Calculated properties

Formula  Case  Theory  Remark  Fermi level, counted upwards from the conduction band minimum, at which the ion takes two electrons and parts into a neutral O vacancy and a distant ion (charge +1) [eV]
F occupying the oxygen site in a-InGaZnO4  site: O, original neighbors: Zn 1.92 Å, Zn 1.95 Å, In 2.09 Å, Zn 2.22 Å  HSE06  a learned potential made the glass; not checked against measurements; one site in one model  0.43